Computed values

formula	symmetry	case	functional	remark	result
MgO	Fm-3m	N on O's site next to a vacancy of O, in the lowest form on its migration path	DFT-PBEsol	a rival form or path lies close; not checked against measurements	Ω$_{rel}$ for q = +1 with E$_{F}$ at the valence-band maximum 7.4 Å^3; relaxation volume in charge state +1 with the Fermi level at the conduction band minimum 17.2 Å^3
the reaction CH3NH2* → CH2NH2* + H* on Mo(110)	-	-	optB88-vdW//rev-vdW-DF2	not checked against measurements	reaction energy with each species adsorbed separately -0.46 eV
a free-standing (11-20) film of 10 cation layers cut from wurtzite (P63mc) AlN	-	with 4 H2O taken up on each face per 27 Å² cell	one-shot HSE06 on r2SCAN+rVV10 orbitals and geometries	the same calculation in r2SCAN+rVV10 missed its lab check	surface formation energy (mean of both faces, relative to the crystal and free H2O at 0 K) -2.0 J/m²; E$_{ads}$ per H$_{2}$O on the clean slab (negative if exothermic) -1.865 eV
tetragonal PbTiO$_{3}$	-	arsenic at an interstitial site, using elemental reference phases for the atomic chemical potentials	DFT-HSE06	a lower state may be missing; not checked against measurements	formation energy for E$_{F}$ in the middle of the band gap 3.08 eV; lowest-formation-energy charge state at midgap 3 e; charge-state +3 formation energy (E$_{F}$ at the VB maximum) -1.64 eV; charge-state -1 formation energy (E$_{F}$ at the VB maximum) 7.25 eV
monoclinic HfO$_{2}$	-	fluorine replacing oxygen, charge -1, on the O site with 3 Hf at 2.04 to 2.14 Å, atom: F with 3 Hf at 2.16 to 2.26 Å and 6 O at 2.48 to 2.78 Å, part of the defect	PBEsol ΔSCF on r2SCAN geometries	such values missed their lab check, which had only other elements; less sure, as charge may have moved towards the hole	F 1s BE shift referenced to the fluorine-on-oxygen defect with charge +1 -0.66 eV
gas-phase dissociation Ru(CO)3(PMe3)⁻ → Ru(CO)2(PMe3)⁻ + CO	-	-	ωB97M-V//ωB97X-D3(BJ)	not checked against measurements	reaction energy for dissociation at 0 K 1.98 eV
non-crystalline In–Ga–Zn oxide with [In]:[Ga]:[Zn] = 3:1:2	-	O atom (bonded to 1 In, 1 Ga and 2 Zn at 1.90 to 2.48 Å), quenched, defect-free, sample ID 5	LAK on r2SCAN geometries	such values missed their lab check; a learned potential made the glass	¹⁷O quadrupole coupling constant (C_Q) 3.27 MHz
Rh2Ge	Pnma	r2SCAN structure, axes b < a < c	r2SCAN + Boltzmann transport with a constant mean free path	not checked against measurements	orbital MR (B ⊥ I, Bλ = 100 T nm, three-axis average) 2.7 %; orbital MR (B ⊥ I, Bλ = 1000 T nm, three-axis average) 63 %; three-axis-averaged longitudinal orbital magnetoresistance at Bλ = 100 T·nm 1.2 %; three-axis-averaged longitudinal orbital magnetoresistance at Bλ = 1000 T·nm 21 %
InGaZnO4	P2/m	W on In's site next to interstitial F, with its cations ordered, in its lowest form at each charge	DFT-HSE06	the supercell may bias an open shell's anisotropy; not checked against measurements	strain derivative of the defect formation energy, dE_f/dε, for biaxial tension in the (001) plane, q = +1, E$_{F}$ at the VBM 25 meV/%; first derivative of the defect formation energy with respect to tensile strain, [100] uniaxial stress, q = +1, Fermi level pinned at the top of the valence band -9 meV/%
OH-terminated α-cristobalite SiO$_{2}$(101) bearing 4.9 single Si–OH groups per square nanometer	-	O atom (in C6H20HfN3O3Sn; bonded to Sn and Hf; accepting an H bond from O) of the adsorbed product of the step Hf-O-H* + Sn(NMe2)4 → Hf-O-Sn(NMe2)3* + HNMe2 (earlier: HfCl4 binds at O-H and loses Cl as HCl, then H2O replaces the grafted group's Cl with OH, releasing HCl (three times)), adsorbate coverage of 0.61 per nm²	r2SCAN ΔSCF on r2SCAN+rVV10 geometries	not checked against measurements; the product may have lower forms	O 1s core-level shift with respect to O bound to 2 H atoms in gaseous H$_{2}$O -4.08 eV; O 1s XPS shift due to initial-state effects, relative to O with 2 bonded H neighbors in H$_{2}$O vapor -0.24 eV; screening contribution to the O 1s binding energy shift with respect to O bound to 2 H atoms in gaseous H$_{2}$O -3.84 eV
removal of one neutral bromine atom from gaseous SiBrI$_{3}$⁻ to leave SiI$_{3}$⁻	-	-	ωB97M-V//ωB97X-D3(BJ)	not checked against measurements	reaction energy for dissociation at 0 K 1.93 eV
gas-phase abstraction WH2Cp2 + Cl → WHCp2 + HCl	-	-	ωB97M-V//ωB97X-D3(BJ)	this method missed its lab check on transition metals' reaction enthalpies; strong spin-orbit coupling is left out	H(products) − H(reactants) at 298 K -128.4 kJ mol⁻¹; Gibbs free energy of reaction at 100 °C and 1 bar -140.2 kJ mol⁻¹; Gibbs free energy of reaction at 200 °C and 1 bar -143.1 kJ mol⁻¹; Gibbs free energy of reaction at 300 °C and 1 bar -146.0 kJ mol⁻¹; Gibbs free energy of reaction at 400 °C and 1 bar -148.7 kJ mol⁻¹